Simulation summary

| Formula | System | Functional | Remark | Result |
|---|---|---|---|---|
| hydrolysis of the Si–F bond of SiH3-F in water | microsolvated by 3 additional waters, in pure water, associative channel | DLPNO-CCSD(T)/CBS//B3LYP-D4 plus ωB97M-V/SMD solvation | this method missed its lab check; the change with temperature is unreliable | log10 of the per-bond transition state theory rate in s⁻¹ at 80 °C in pure H2O -0.1; log10 of the per-bond transition state theory rate in s⁻¹ at 160 °C in pure H2O 0.9 |
| breaking of the Si-O bond in a cluster model of SiO2, Si(OH)2F-OSiH3, on reaction with HF in the aqueous phase | no further explicit waters, etchant at 1 mol/L, associative path | PBE0-D3(BJ)/SMD//B3LYP-D4 | this method missed its lab check; the change with temperature is unreliable | lg(k/s⁻¹) per bond from Eyring theory at 80 °C and c(etchant) = 1 mol/L -1.9 |
| reaction of Si(OH)2F–OSiH3 (model compound for SiO2) with HF and the H3O⁺ ion that cleaves the Si–O linkage in water | reactants plus 3 explicit H2O, preformed etchant complex conc. 1 M, associative mechanism | ωB97M-V/C-PCM//B3LYP-D4 | this method missed its lab check; the change with temperature is unreliable | common logarithm of the transition-state theory (TST) rate per bond per second with 1 molar pre-associated etchant at 80 °C 1.1 |
| Si–Ge bond oxidation in SiH(OH)2-GeH3 (SiGe cluster model) by aqueous H2O2 | with 3 extra water molecules treated explicitly, 1 mol L⁻¹ etchant, oxidation via a multistep mechanism | PBE0-D3(BJ)/SMD//B3LYP-D4 | this method missed its lab check; the change with temperature is unreliable; ωB97M-V's barriers for Ge and SiGe are far above those from measured etch rates | lg(k/s⁻¹) per bond from Eyring theory at 80 °C and c(etchant) = 1 mol/L 0.0 |
| cleavage of the Zn–O bond of the Zn(OH)(H2O)2–OZn(OH)(H2O)2 cluster by H2SO4 in aqueous solution (model of In, Ga, Zn or Sn oxide, e.g. IGZO or ITO) | 3 more waters included explicitly, 1 mol dm⁻³ etchant with its components already associated, metal first takes up the new ligand | LC-ωPBE-D3(BJ)/SMD//B3LYP-D4 | this method missed its lab check; the change with temperature is unreliable; the metal has fewer neighbors than in many solids, so may react far more easily than its film; the metal may hold too few waters; ωB97M-V's barriers on metals are below measured ones; forms with a further bridge, which can be much lower, were left out | common logarithm of the transition-state theory (TST) rate per bond per second with 1 molar pre-associated etchant at 80 °C 7.5; common logarithm of the transition-state theory (TST) rate per bond per second with 1 molar pre-associated etchant at 160 °C 8.4 |
| H3O⁺-assisted hydrolysis of Ga(OH)2(H2O)–PH2 (a cluster mimicking GaP) at the Ga–P bond in water | reactants plus 3 explicit H2O, etchant conc. 1 M, hydrolysis route | DLPNO-CCSD(T)/CBS//B3LYP-D4 plus ωB97M-V/SMD solvation | this method missed its lab check; the change with temperature is unreliable; the metal has fewer neighbors than in many solids, so may react far more easily than its film; the metal may hold too few waters; ωB97M-V's barriers on metals are below measured ones | lg(k/s⁻¹) per bond from Eyring theory at 80 °C and c(etchant) = 1 mol/L 2.6; lg(k/s⁻¹) per bond from Eyring theory at 160 °C and c(etchant) = 1 mol/L 2.5 |
| the aqueous cleavage of the Si-O bond of Si(OSiH3)3-OSiH3 (a cluster model of SiO2) by HF | 3 further explicit waters, etchant at 1 mol/L, associative path | ωB97M-V/C-PCM//B3LYP-D4 | this method missed its lab check; the change with temperature is unreliable | lg(k/s⁻¹) per bond from Eyring theory at 80 °C and c(etchant) = 1 mol/L -0.5 |
| cleavage of the Zn–O bond of the Zn(OH)(H2O)2–OIn(OH)2(H2O) cluster by HF in aqueous solution (model of In, Ga, Zn or Sn oxide, e.g. IGZO or ITO) | 1 M etchant, 3 more waters treated explicitly, bond from the metal to the incoming group forms first | r2SCAN-D4/SMD//B3LYP-D4 | this method missed its lab check; the change with temperature is unreliable; the metal has fewer neighbors than in many solids, so may react far more easily than its film; the metal may hold too few waters; ωB97M-V's barriers on metals are below measured ones; forms with a further bridge, which can be much lower, were left out | lg(k/s⁻¹) per bond from Eyring theory at 80 °C and c(etchant) = 1 mol/L 7.6 |
| the aqueous cleavage of the Si-O bond of Si(OH)2F-OSi(OH)3 (a cluster model of SiO2) by HO2⁻ (keeping its O-O bond) | 3 further explicit waters, etchant at 1 mol/L, associative path | ωB97M-V/C-PCM//B3LYP-D4 | this method missed its lab check; the change with temperature is unreliable | lg(k/s⁻¹) per bond from Eyring theory at 80 °C and c(etchant) = 1 mol/L 5.0 |
| Si-O bond breaking by aqueous F⁻ etchant in the Si(OH)3-OZr(OH)3 cluster model of Zr silicate | extra explicit waters: 3, etchant: 1 M, mechanism: associative | ωB97M-V/C-PCM//B3LYP-D4 | this method missed its lab check; the change with temperature is unreliable; the metal has fewer neighbors than in many solids, so may react far more easily than its film; the metal may hold too few waters; forms with a further bridge, which can be much lower, were left out | lg(k/s⁻¹) per bond from Eyring theory at 80 °C and c(etchant) = 1 mol/L 1.8 |
| the aqueous cleavage of the Si-O bond of Si(OSiH3)F2-OSiH3 (a cluster model of SiO2) by water (helped by ethylenediamine) | 3 further explicit waters, etchant at 1 mol/L, associative path | r2SCAN-D4/SMD//B3LYP-D4 | this method missed its lab check; the change with temperature is unreliable | lg(k/s⁻¹) per bond from Eyring theory at 80 °C and c(etchant) = 1 mol/L 6.0 |
| breaking of the Si-O bond in a cluster model of SiO2, Si(OSiH3)F2-OSiH3, on reaction with HF in the aqueous phase | no further explicit waters, etchant at 1 mol/L, associative path | r2SCAN-D4/SMD//B3LYP-D4 | this method missed its lab check; the change with temperature is unreliable | lg(k/s⁻¹) per bond from Eyring theory at 80 °C and c(etchant) = 1 mol/L -2.9 |
| the aqueous cleavage of the Si-N bond of Si(NH2)(OH)2-NH2 (a cluster model of silicon nitride) by acid hydrolysis with H3O⁺ | 3 further explicit waters, etchant at 1 mol/L, associative path | LC-ωPBE-D3(BJ)/SMD//B3LYP-D4 | this method missed its lab check; the change with temperature is unreliable; ωB97M-V's Si-N barriers are far below those from measured etch rates | lg(k/s⁻¹) per bond from Eyring theory at 80 °C and c(etchant) = 1 mol/L 7.7; lg(k/s⁻¹) per bond from Eyring theory at 160 °C and c(etchant) = 1 mol/L 8.8 |
| aqueous cleavage of the Zn-O bond of Zn(OH)(H2O)2-OIn(OH)2(H2O) (a cluster model of an oxide of In, Ga, Zn or Sn, such as IGZO or ITO) by F⁻ | 1 M etchant, 3 more waters treated explicitly, bond from the metal to the incoming group forms first | LC-ωPBE-D3(BJ)/SMD//B3LYP-D4 | this method missed its lab check; the change with temperature is unreliable; the metal has fewer neighbors than in many solids, so may react far more easily than its film; the metal may hold too few waters; ωB97M-V's barriers on metals are below measured ones; forms with a further bridge, which can be much lower, were left out | lg(k/s⁻¹) per bond from Eyring theory at 80 °C and c(etchant) = 1 mol/L 5.3 |
| the aqueous cleavage of the Si-O bond of Si(OH)3-OPO(OH)2 (a cluster model of phosphosilicate glass) by HF2⁻ | 3 further explicit waters, etchant at 1 mol/L, associative path | r2SCAN-D4/SMD//B3LYP-D4 | this method missed its lab check; the change with temperature is unreliable | lg(k/s⁻¹) per bond from Eyring theory at 80 °C and c(etchant) = 1 mol/L 7.9 |
| oxidation of Ge(SiH3)3-H (a cluster analogue of SiGe) at its Ge-H bond by ethaneperoxoic acid in aqueous media | 3 additional explicit water molecules, 1 M etchant, single-step oxidation | PBE0-D3(BJ)/SMD//B3LYP-D4 | this method missed its lab check; the change with temperature is unreliable; B3LYP-D4 and ωB97M-V disagree, so the saddle may be misplaced; ωB97M-V's barriers for Ge and SiGe are far above those from measured etch rates | lg(k/s⁻¹) per bond from Eyring theory at 80 °C and c(etchant) = 1 mol/L -3.0 |
| aqueous wet-etch step in which HF breaks the Ge-H bond of Ge(GeH3)(OH)2-H (a cluster model for germanium) | extra explicit waters: 3, etchant: 1 M, mechanism: associative | PBE0-D3(BJ)/SMD//B3LYP-D4 | this method missed its lab check; the change with temperature is unreliable; ωB97M-V's barriers for Ge and SiGe are far above those from measured etch rates | lg(k/s⁻¹) per bond from Eyring theory at 80 °C and c(etchant) = 1 mol/L -5.0 |
| Ge-Ge bond cleavage by H3PO4 in the germanium cluster model GeH2(GeH3)-GeH3 in water | extra explicit H2O: 3, etchant: 1 mol/L, pathway: direct, no adduct | ωB97M-V/C-PCM//B3LYP-D4 | this method missed its lab check; the change with temperature is unreliable; ωB97M-V's barriers for Ge and SiGe are far above those from measured etch rates | lg(k/s⁻¹) per bond from Eyring theory at 80 °C and c(etchant) = 1 mol/L -15.7; lg(k/s⁻¹) per bond from Eyring theory at 160 °C and c(etchant) = 1 mol/L -12.2 |
| hydrolysis of the Si–O bond in the SiO2 cluster model Si(OH)F2-OSiH3 by H2O in aqueous solution | microsolvated by 3 additional waters, in pure water, associative channel | LC-ωPBE-D3(BJ)/SMD//B3LYP-D4 | this method missed its lab check; the change with temperature is unreliable | log10 of the per-bond transition state theory rate in s⁻¹ at 80 °C in pure H2O 4.8; log10 of the per-bond transition state theory rate in s⁻¹ at 160 °C in pure H2O 4.8 |
| reaction GeH3-OH + F⁻ (Ge–O cleavage, aq) | extra explicit waters: 3, etchant: 1 M, mechanism: associative | r2SCAN-D4/SMD//B3LYP-D4 | this method missed its lab check; the change with temperature is unreliable; rough, as its top isn't a saddle | lg(k/s⁻¹) per bond from Eyring theory at 80 °C and c(etchant) = 1 mol/L -0.3 |
| breaking of the In-Sb bond in a cluster model of InSb, InCl2(H2O)-SbH2, on reaction with OH⁻ in the aqueous phase | reactants plus 3 explicit H2O, etchant conc. 1 M, hydrolysis route | PBE0-D3(BJ)/SMD//B3LYP-D4 | this method missed its lab check; the change with temperature is unreliable; the metal has fewer neighbors than in many solids, so may react far more easily than its film; the metal may hold too few waters; ωB97M-V's barriers on metals are below measured ones | lg(k/s⁻¹) per bond from Eyring theory at 80 °C and c(etchant) = 1 mol/L -6.1 |
| aqueous cleavage of the Si-O bond of Si(CH3)(OH)2-OSiH3 (a cluster model of a low-k organosilicate) by water (helped by H2PO4⁻) | extra explicit waters: 3, etchant: 1 M, mechanism: associative | LC-ωPBE-D3(BJ)/SMD//B3LYP-D4 | this method missed its lab check; the change with temperature is unreliable | lg(k/s⁻¹) per bond from Eyring theory at 80 °C and c(etchant) = 1 mol/L -0.4; lg(k/s⁻¹) per bond from Eyring theory at 160 °C and c(etchant) = 1 mol/L 0.2 |
| Si-H scission by H2O (aq., Si(GeH3)3-H cluster for SiGe) | microsolvated by 3 additional waters, in pure water, associative channel | PBE0-D3(BJ)/SMD//B3LYP-D4 | this method missed its lab check; the change with temperature is unreliable | log10 of the per-bond transition state theory rate in s⁻¹ at 80 °C in pure H2O -7.9; log10 of the per-bond transition state theory rate in s⁻¹ at 160 °C in pure H2O -5.6 |
| Si–O bond cleavage in SiF3-OSi(CH3)3 (silylated oxide or low-k film cluster model) by OH⁻ in aqueous solution | extra explicit waters: 3, etchant: 1 M, mechanism: associative | LC-ωPBE-D3(BJ)/SMD//B3LYP-D4 | this method missed its lab check; the change with temperature is unreliable | lg(k/s⁻¹) per bond from Eyring theory at 80 °C and c(etchant) = 1 mol/L 1.8 |